1. GdNbSiN4 in Pna21: r2SCAN+rVV10 (remark: the magnetic order is undecided) magnetic moment 0.00 μB/atom